{"formula": "Sc6Mg2ON", "sg": "Fm-3m", "xc": "DFT (r2SCAN)", "formation energy [eV per atom]": -1.1}
{"formula": "La6RuAg2", "sg": "P21/c, monoclinic", "xc": "DFT (r2SCAN)", "formation energy [eV per atom]": -0.2}
{"formula": "Mn2CoAl", "sg": "P4mm, tetragonal", "xc": "DFT (r2SCAN)", "formation energy [eV per atom]": -0.3}
{"formula": "KNa2SbI6", "sg": "R3, rhombohedral", "xc": "r2SCAN+rVV10", "formation energy [eV per atom]": -1.0}